Computed values

Crystal & Symmetry & Method & min. optical phonon freq. at Γ (imag. as negative) [1/cm] \\
\hline
tetragonal BaGa$_2$MgZn & #119 & GGA-PBEsol & 83.56 \\